Simulation summary

When Ca2Au6Ge (Fm-3m) is calculated with r2SCAN meta-GGA, the volume is 21 Å³ per atom.